DFT results

r²SCAN predicts that Ca2Pt4CuAl3 in P-4m2, tetragonal has a shear modulus of 37.2 GPa, a Young's modulus of 101 GPa, a Poisson ratio of 0.36, a density of 9.19 g/cm³, a hydrostatic bulk modulus of 119 GPa and a universal anisotropy index of 0.30.